DFT results

Q: What does rev-vdW-DF2 give for the reaction MoH2Cp2* → MoHCp2* + H* on Mo(111) (remark: it probably has a faster way to split)?
A: The ν_imag of the transition state (magnitude, slab frozen) is 204 1/cm, the net Bader charge of the adsorbate at the transition state is -1.83 e and the zero-point vibrational energy correction to the forward reaction barrier is -0.03 eV.